monoclinic ScGeSbTeSe₃ [Pm, no. 6] / rev-vdW-DF2 / ΔH_mix relative to ScGeSbTe₄ (R3m) and ScGeSbSe₄ (R3m): -21.37 meV/atom